Simulation summary

| formula | case | method | Hirshfeld charge of the first reactant fragment [e] |
|---|---|---|---|
| intermediate of the gas-phase ligand exchange MoO2(acac)2 + SiH3N(CH3)2 → MoO2(N(CH3)2)(acac) + SiH3OC(CH3)(CHC(CH3)(O)) | singlet, with both the old and the new bonds; acac: acetylacetonate | ωB97X-V | 0.11 |